Calculated properties

When the aqueous cleavage of the Si-H bond of SiH(NH2)2-H (a cluster model of hydrogen-rich nitride or polysilazane) by water (extra explicit H2O: 3, medium: pure water, mechanism: associative) is calculated with ωB97M-V/SMD//B3LYP-D4 (remark: this method missed its lab check), the ΔE_elec of the adduct intermediate Int3 vs. separated reactants is -76.2 kJ/mol, the electronic energy of the fourth transition state relative to the separated reactants (Si-O forms and 2 H transfers) is -18.3 kJ/mol, the electronic energy of the adduct formed as the fourth intermediate, taking the reactants at infinite separation as zero is -94.8 kJ/mol, the electronic energy of TS5 (Si–H bond cleavage) relative to the separated reactants is -16.0 kJ/mol, the electronic energy of the fifth intermediate relative to the separated reactants (with the bond broken and a new group on the center) is -54.1 kJ/mol and the electronic energy of the sixth transition state relative to the separated reactants (H transfer) is -41.3 kJ/mol.
We ran ωB97M-V/SMD//B3LYP-D4 on H2O attack and B-N bond breaking in B(NH2)2-NHB(NH2)2 (cluster representing boron nitride), in water (extra explicit H2O: 3, medium: pure water, mechanism: associative) (remark: this method missed its lab check) and found that its ΔE_elec of the adduct intermediate Int3 vs. separated reactants is -25.4 kJ/mol, its ΔE_elec of TS4 (B–N cleavage) vs. separated reactants is -7.2 kJ/mol and its electronic energy of the post-reaction complex with respect to the separated reactants is -73.6 kJ/mol.